Computed values

surface reaction CH<sub>3</sub>CH<sub>2</sub>OH_ads → CH<sub>3</sub>CH<sub>2</sub>O_ads + H_ads on Mo(110) with 10.7 × 10¹⁴ cm⁻² of preadsorbed O, supercell area of 1.12 nm²; r2SCAN+rVV10//rev-vdW-DF2 (remark: the same calculation in rev-vdW-DF2 missed its lab check on clean surfaces' barriers; the layer rearranges into a lower form than its reference; the layer has a lower arrangement that the search missed); reverse activation energy relative to the separately adsorbed products 2.04 eV
indium gallium oxide (amorphous, 3 In per 1 Ga), O atom (bonded to 3 In and 1 Ga at 1.87 to 2.36 Å), no defects, quench #8; HSE06 on r2SCAN geometries (remark: such values missed their lab check; a learned potential made the glass; the sign means little, as η is near 1); ¹⁷O quadrupole coupling C_Q (eQV_zz/h) 2.10 MHz